Computed values

compound & theory & spacing [Å] \\
\hline
LaGaO3 (100) (orthorhombic perovskite type)–Sn (100) interface & r²SCAN+rVV10 & 2.07 \\
BaWO4 (001) (scheelite type)–Fe (110) interface & r²SCAN+rVV10 & 1.51 \\